{"compound": "Pr5As2O10Cl", "space_group": "C2/m", "method": "DFT-r2SCAN", "bulk modulus [GPa]": 97}
{"compound": "CaCoGa₅", "space_group": "P4/mmm", "method": "DFT-r2SCAN", "volume [Å³ per atom]": 17}
{"compound": "LaY₁₂Zr₂MoO₂₄", "space_group": "R-3", "method": "DFT-r2SCAN", "net moment [μB per atom]": 0.1}
{"compound": "In₂Ta₄O₁₁", "space_group": "R-3c", "method": "DFT-r2SCAN", "density [g/cm³]": 8.75, "cohesive energy [eV/atom]": 6.68}
{"compound": "NaTlCd₂Te₄", "space_group": "I-42m", "method": "DFT-HSE06", "theoretical least direct gap [eV]": 1.32}
{"compound": "Na₂Ba₂YB₃N₆", "space_group": "Fmmm", "method": "DFT-HSE06", "theoretical least direct gap [eV]": 3.05, "theoretical band gap with spin-orbit coupling [eV]": 2.87, "density [g/cm³]": 4.09, "energy above competing phases [meV/atom]": 81}
{"compound": "PtTa₇Nb₇WO₄₀", "space_group": "Cm", "system": "(110) face", "method": "DFT-r2SCAN", "remark": "may be polar", "surface energy [J/m²]": 1.0}
{"compound": "ordered Cs₂Li₂CuGaSe₂.₅S₁.₅", "space_group": "P2", "method": "DFT-r2SCAN", "bulk modulus [GPa]": 26}